First-principles data

Within LDA, CsRbCa2H6 (Fm-3m) is found to have a cell volume per atom of 17.5 Å3/atom.
Within r2SCAN+SOC, a Sr substitutional on Ca (next to 3 Ir and 10 Sn) in Ca2RuIrSn4 (Amm2, orthorhombic) (1-in-8 replacement) is found to have an energy of substitution of 0.18 eV.
Within PET-OMat-S (machine-learned potential), a Li substitutional on Hg (site 3 of 4) in Hg4Zn3Se2Te5 (Cm, monoclinic) (1-in-12 replacement) is found to have an energy of substitution of -1.30 eV.
A Sb substitutional on As (next to 4 In) in In3GaPAs3 (P1, triclinic) (1-in-12 replacement) was studied in GGA-PBEsol, where its energy of substitution equals 0.54 eV.
Within r²SCAN, a Rh3Ni7(100) slab (C2/m, monoclinic) (12.7 Å thick) (remark: doubtful) is found to have a vacuum work function of 4.40 eV.
Within GGA-PBEsol, Rb5Cl4I (I4/mmm, tetragonal) is found to have a directionally averaged hole effective mass (harmonic mean) of 0.987 mₑ, a modulus of rigidity (Hill average) of 7.33 GPa, a VRH Young's modulus of 18.82 GPa, a stiffness matrix element C11 of 23.67 GPa and a stiffness matrix element C12 of 14.98 GPa.
Ta6IrRh (Pm-3) was studied in vdW-DF-C09, where its density of states within about 0.4 eV of the Fermi energy equals 0.626 states/eV per atom.
Within MACE-MPA-0 (machine-learned potential), a Ti substitutional on Ta in TaNb2AlB8 (P6/mmm, hexagonal) (1-in-4 replacement) is found to have an energy of substitution of -1.41 eV.
Within MACE-MPA-0 (machine-learned potential), Ni3In4 (C2/m) is found to have a K0 of 72 GPa.
Within MACE-MPA-0 (machine-learned potential), Ti5Mn3In (Imm2, orthorhombic) is found to have a K0 of 111 GPa.
Bi2Sb2S3Te3 (P2/m, monoclinic) was studied in HISS, where its calculated Eg (direct) equals 0.514 eV.
Within HSE, a film, in (101) orientation, of Hf3Ru2Pd (~12 Å slab cut parallel to {310} of the cubic parent structure, with Os occupying the outermost Ru sites) is found to have a calculated band gap of 0.00 eV.
Cd substituting for Ag (site 1 of 2) in Ag2TeS3 (Cc) (1 in 12) was studied in HSE, where its calculated maximum gap around the Fermi energy equals 1.078 eV and its calculated E_LUMO − E_HOMO equals 0.000 eV.
Within optB88-vdW, an Al substitutional on Mn (4-fold site) in CuMn5S8 (I-4m2, tetragonal) (1-in-10 replacement) is found to have a density of states within about 0.4 eV of the Fermi energy of 0.578 states/eV per atom, a degree of spin polarisation around EF of -66.38 %, a M_tot per cell of 12.01 Bohr magnetons and a max. atomic spin moment ms of 3.479 Bohr magnetons.
Within HSE, a FePtCu(100) slab (Imm2, orthorhombic) (5.4 Å thick) is found to have a calculated band gap of 0.00 eV.
BaAuGe (P6_3/mmc, hexagonal) was studied in TM, where its density of states within about 0.4 eV of the Fermi energy equals 0.735 states/eV per atom.
Within r2SCAN+D3(BJ), a Sb substitutional on Pt in PtAg3 (Pm-3m, cubic) (1-in-8 replacement) is found to have an energy of substitution of 0.05 eV.
A neutral vacant C site (site 2 of 3) in Ti4VAl2C3 (R3m, rhombohedral) (cell size N_atoms = 40) was studied in r2SCAN+D3(BJ)-ATM, where its density of states within about 0.4 eV of the Fermi energy equals 0.430 states/eV per atom.
The (001) surface of LiTiSi2O6 (C2/c) (7.4 Å film) was studied in r²SCAN, where its electron affinity (EA) equals 4.48 eV.
Within mTASK, a neutral H interstitial defect in CsCuF3 (I4/mcm, tetragonal) (cell size N_atoms = 30) is found to have a density of states within about 0.4 eV of the Fermi energy of 0.256 states/eV per atom.
Within r²SCAN, a P substitutional on S in MgAg2TiS4 (I-4, tetragonal) (1-in-16 replacement) is found to have a calculated maximum gap around the Fermi energy of 0.917 eV and a calculated E_LUMO − E_HOMO of 0.351 eV.
Nb2PtGa3 (P63/mmc) was studied in GGA-PBEsol, where its density of states within about 0.4 eV of the Fermi energy equals 0.383 states/eV per atom, its modulus of rigidity (Hill average) equals 89.10 GPa, its VRH Young's modulus equals 230.7 GPa, its stiffness matrix element C11 equals 296.9 GPa, its stiffness matrix element C12 equals 116.7 GPa and its stiffness matrix element C13 equals 130.2 GPa.
A neutral Li interstitial defect in In3GaAl4N8 (P3m1, trigonal) (supercell size: 48 atoms, reference: pure elements) was studied in LDA (remark: doubtful: it includes the strain energy of another functional's geometry), where its energy of formation equals 1.19 eV.
Within r²SCAN, YbPb (P4/mmm, tetragonal) (remark: doubtful) is found to have a density of states within about 0.2 eV of the Fermi energy of 1.105 states/eV per atom and an average electron speed at the Fermi level of 3.614 10⁵ m/s.